First-principles data

With r2SCAN+rVV10, we obtain for Ba6RhSb2 (No. 189) an atomic volume of 38.4 Å^3/atom. Calculations on C16H20N2OS (No. 2) with r2SCAN+rVV10 yield an electron DOS mass mde of 6.6 m_0, an effective conduction band density of states (300 K) of 4.3e+20 cm^-3, a CB1–CB2 separation of 0.23 eV, an effective mass of a hole (m*h) of 23 m_0, a DOS effective mass m*_DOS (holes) of 8.4 m_0 and a valence band effective density of states Nv at 300 K of 6.1e+20 cm^-3. Calculations on CuAl2Cr3S8 (No. 160) with r²SCAN yield a stiffness matrix element C11 of 167 GPa, a stiffness matrix element C12 of 65.5 GPa, a stiffness matrix element C13 of 59.4 GPa, a stiffness matrix element C33 of 181 GPa, a stiffness matrix element C44 of 46.7 GPa and a stiffness matrix element C14 of 9.6 GPa. With r²SCAN, we obtain for CoPt2Cu (No. 47) a calculated band gap Eg of 0.00 eV.